Calculated properties

A C atom (bonded to 3 H and Al) of intact adsorbed AlMeCl2 on amorphous SiO₂ with 4.1 OH groups/nm² (θ = 0.69 nm⁻²) was studied in r2SCAN ΔSCF on r2SCAN+rVV10 geometries (remark: not checked against measurements; one small patch, and a learned potential made the glass; the surface is metastable, as it has a lower form), where its core-level C 1s binding-energy shift (relative to C bonded to 3 H and Al in gaseous AlMeCl2) equals -1.32 eV, its initial-state part of the C 1s shift (relative to C bonded to 3 H and Al in gaseous AlMeCl2) equals -0.76 eV and its final-state (screening) part of the C 1s shift (relative to C bonded to 3 H and Al in gaseous AlMeCl2) equals -0.56 eV.